Simulation summary

InSb / PET-MAD-S 1.6 (machine-learned potential) / formation energy: -0.24 eV per atom [observed: formation enthalpy -29.3 kJ/mol, or -0.152 eV/atom (zincblende, 298 K)]
ZrCu4Zn (F-43m) / DFT (LDA) / formation energy: -0.18 eV per atom
monoclinic SrAuAg (C2/m, no. 12) / DFT-r2SCAN (remark: doubtful: it includes the strain energy of another functional's geometry) / formation energy: -0.57 eV per atom
trigonal Ba₆SbP₅ (P31m, no. 157) / DFT-PBEsol / formation energy: -0.99 eV per atom
IrCo5Ni (Cmcm) / MACE-MPA-0 (machine-learned potential) / formation energy: 0.03 eV per atom
triclinic MgLiCuSnSTe₃ (P1, no. 1) / DFT (LDA) / formation energy: -0.53 eV per atom
orthorhombic Sc₃AsSeS (Imm2, no. 44) / SevenNet-0 (machine-learned potential) / formation energy: -1.66 eV per atom
Al8Sb7As (Fmm2) / DFT-r2SCAN / formation energy: -0.29 eV per atom
orthorhombic MoCoNi₂Si₅ (Imm2, no. 44) / PET-OMat-S (machine-learned potential) / formation energy: -0.30 eV per atom
monoclinic ordered Sc₂Si₀.₅Ge₀.₅Te (P2/m, no. 10) / DFT-r2SCAN / formation energy: -1.14 eV per atom
Y2Pd6In (P-3m1) / SevenNet-0 (machine-learned potential) / formation energy: -0.70 eV per atom
hexagonal AuSi (P6₃/mmc, no. 194) / PET-OMat-S (machine-learned potential) / formation energy: 0.15 eV per atom
NaCaIrH6 (P42/mmc) / DFT-r2SCAN / formation energy: -0.64 eV per atom
monoclinic La₃In₂Ge₄ (C2/m, no. 12) / DFT-PBEsol / formation energy: -0.64 eV per atom
Au2B2S2TeSe (C2) / rev-vdW-DF2 / formation energy: -0.03 eV per atom
Sr2SnGeO6 (C2/m) / DFT-r2SCAN / formation energy: -2.49 eV per atom
orthorhombic Cs₂TlAs (Amm2, no. 38) / DFT-HSE06 / formation energy: -0.33 eV per atom
orthorhombic HfNiSi₂ (Cmcm, no. 63) / r2SCAN+rVV10 / formation energy: -0.69 eV per atom
trigonal Mn₆CN₂ (P3̄1m, no. 162) / PET-OMat-S (machine-learned potential) / formation energy: -0.30 eV per atom
Au7Pd2In2 (Immm) / SCAN+rVV10 (remark: doubtful: it includes the strain energy of another functional's geometry) / formation energy: -0.22 eV per atom
cubic Tm₃PbGe (Pm3̄m, no. 221) / PET-OMat-S (machine-learned potential) / formation energy: -0.34 eV per atom
monoclinic Ba₂SrTi₃O₉ (Cm, no. 8) / DFT-PBEsol / formation energy: -3.27 eV per atom
AgAlSnS4 (C2) / DFT-HSE06 / formation energy: -0.61 eV per atom
tetragonal RhCo₃Ag₃Cu (P4̄m2, no. 115) / MACE-MPA-0 (machine-learned potential) / formation energy: 0.34 eV per atom
RaAgSF (P4/nmm) / PET-MAD-S 1.6 (machine-learned potential) / formation energy: -2.21 eV per atom
rhombohedral Hf₂TiSe₆ (R3̄, no. 148) / r2SCAN+D3(BJ) / formation energy: -1.47 eV per atom
tetragonal LuCuP₂ (P4/nmm, no. 129) / SG4 / formation energy: -0.93 eV per atom
tetragonal BaBi₂PdO₅ (P4/mbm, no. 127) / SevenNet-0 (machine-learned potential) / formation energy: -1.41 eV per atom
tetragonal Sr₂PtAuIn₁₂ (I4/mmm, no. 139) / DFT-HSE06 / formation energy: -0.38 eV per atom
cubic LaHg₂Zn (Fm3̄m, no. 225) / DFT (LDA) / formation energy: -0.43 eV per atom
orthorhombic Ti₁₅In₆Bi₂As (Fmmm, no. 69) / DFT-r2SCAN / formation energy: -0.27 eV per atom
monoclinic CoSeCl (C2/m, no. 12) / rVV10 / formation energy: -0.57 eV per atom